According to ωB97X-D3(BJ), gaseous SCl2⁻ (doublet, anion of: sulfur dichloride) has a harmonic wavenumber (mode 1 of 3 in ascending order) of 112 cm-1, a harmonic wavenumber (mode 2 of 3 in ascending order) of 179 cm-1 and a harmonic wavenumber (mode 3 of 3 in ascending order) of 303 cm-1.

According to rev-vdW-DF2, Al(CH3)2Cl* → Al(CH3)Cl* + CH3* on CH3-precovered, Al-terminated θ-CuAl2(001) (6.8 CH3/nm²) (supercell area of 1.46 nm²) (remark: the surface itself rearranges; the layer rearranges into a higher form than its reference, and a lower one may exist) has a Al-C distance in the transition state (breaking bond) of 2.64 Å, a magnitude of the transition state's imaginary frequency (rigid slab) of 65 cm-1, a net Bader charge on the adsorbate in the transition state of -0.54 e and a zero-point correction to the forward barrier of 0.04 eV.

According to r²SCAN-D4//ωB97X-D3(BJ), the gas-phase dissociative ionization e⁻ + InH2(SiMe3) → InH2⁺ + SiMe3 + 2 e⁻ (remark: not checked against measurements) has a thermochemical threshold energy at 0 K of 9.25 eV.

According to ωB97M(2)//PBE0-D3(BJ), the gas-phase reaction SnMe3(NEtMe) → SnMe3(NHMe) + C2H4 (remark: not checked against measurements) has an activation enthalpy at 298 K (one step) of 251.6 kJ/mol.

At the ωB97M(2) with measured sublimation enthalpies level, the reaction Rh(acac)(CO)2(g) + 3/2 N2H4(g) → Rh(s) + 3 HCN(g) + 4 CO(g) + 5 H2(g) (acac: acetylacetonate) (remark: the same calculation in ωB97M-V missed its lab check) shows a reaction enthalpy at 298 K of 5.09 eV.

According to r²SCAN on HSE06 geometries, a vacancy of Hf next to a vacancy of O in monoclinic HfO2 (space group P21/c) (charge -1, spin 1/2, on the O site with 3 Hf at a mean 2.08 Å, about C1 symmetry) (remark: this charge is never the stable one) has a net spin on all the Hf atoms of -0.03 electrons and a net spin on all the O atoms of 1.02 electrons.

At the r²SCAN+rVV10 level, the reaction Ru(chd)(CO)3 → C9H7O3Ru* + H* (by C-H scission, with the H going to the surface's N; Ru(chd)(CO)3 = tricarbonyl(1,3-cyclohexadiene)ruthenium) on clean (100)-oriented TiN surface (surface cell area 1.16 nm²) shows a Bader charge of the reacting Ti atom at the transition state of 1.90 e, a Bader charge of the reacting N atom at the transition state of -1.71 e, a Bader charge of the reacting C atom at the transition state of -0.52 e and a Bader charge of the reacting H atom at the transition state of 0.34 e.

At the HSE06+rVV10 on r²SCAN+rVV10 geometries level, single Na atom on free-standing monolayer 1H-MoSe2 with a V_MoSe3 vacancy complex (one Mo and three neighbouring Se, cut from the upper face) (remark: not checked against measurements) shows a barrier to pass through the sheet from where it lands (from above) of 1.02 eV and a barrier to pass through the sheet from where it lands (from below) of 0.99 eV.

According to hybrid DFT (HSE06), Al_i in 3R-InSe (remark: the guest may have taken a host atom's site) has a distance from the Al atom to its nearest neighbour, Se (charge +1) of 2.41 Å.

At the rev-vdW-DF2 level, CCN(ads) → C2(ads) + N(ads) on Si-terminated NbSi2(10-12) (remark: not checked against measurements; the surface itself rearranges) shows a reaction energy (each species adsorbed separately) of -0.11 eV.

At the LAK on r²SCAN geometries level, an O atom (bonded to 1 In, 1 Ga and 1 Zn; 3.46 Å from the defect) at an O vacancy holding two H (charge 0; as two H on metals; the missing O was bonded to 2 In and 1 Ga; nearest metals Ga at 1.9 Å, In at 2.0 Å, In at 2.5 Å, Zn at 3.1 Å and Ga at 3.4 Å) in a-InGaZnO4 cooled at a rate of 3 × 10¹² K/s (remark: such values missed their lab check; a learned potential made the glass) shows a quadrupole coupling C_Q of ¹⁷O of 3.22 MHz.

At the r²SCAN on r²SCAN+rVV10 geometries level, a surface Al atom (bonded to 6 Ni and 3 Al, and to O of the adsorbate; 0.2 Å above the adsorbate-free surface's top heavy atom; one of 2 alike) beside intact adsorbed CO2 on bare NiAl(110) (coverage 1.08 per nm²) (remark: at best metastable, as a reacted form is lower) shows a Bader charge of Al (ground state) of 1.84 e and a Bader charge of Al (with the core hole, counting its charge) of 0.59 e.

At the ωB97M-V/C-PCM//B3LYP-D4 level, the reaction Si(GeH3)2(OH)-H + F⁻ (Si-H cleavage, aqueous, SiGe cluster model) (explicit solvation by 3 further H2O, 1 mol dm⁻³ etchant, by an associative mechanism) (remark: this method missed its lab check) shows a Gibbs energy of the reactant complex relative to the separated reactants (25 °C) of 21.0 kJ/mol, a Gibbs energy of the first transition state relative to the separated reactants (Si-F forms, 25 °C) of 32.3 kJ/mol, a Gibbs energy of the first intermediate relative to the separated reactants (adduct, 25 °C) of 17.4 kJ/mol, a Gibbs energy of the second intermediate relative to the separated reactants (with the bond broken and a new group on the center, 25 °C) of 78.3 kJ/mol and a Gibbs energy of the product complex relative to the separated reactants (25 °C) of -50.5 kJ/mol.

According to r²SCAN+rVV10//rev-vdW-DF2, the elementary step cyclo[C(CH2CH3)(SiI3)CHCHCHCH]* → C5H4Et* + SiI3* on the silicon-terminated NiSi2(111) surface (remark: the same calculation in rev-vdW-DF2 missed its lab check) has an activation barrier from the adsorbed reactant of 1.06 eV and an energy of the transition state relative to the gas-phase reactant of -0.15 eV.

At the DFT (r2SCAN) level, interstitial Co in amorphous InGaZnO4 (q = +3, average of the lowest-energy sites of the cells) (remark: this method missed its lab check; a learned potential made the glass) shows a distance from Co to its nearest atom of 1.81 Å.

At the rev-vdW-DF2 level, a bilayer of H-WSTe (Te-W-S from the bottom) on MoSe2 midway between AbA BcB and AbA CaC stacking (bottom-up stacking notation, uppercase anions, strained into a commensurate 1×1 cell) (remark: not checked against measurements; sensitive to the choice of valence shells) shows an energy relative to AbA BcB stacking of 11.46 meV per unit cell and an interlayer spacing between the facing atomic planes of 3.476 Å.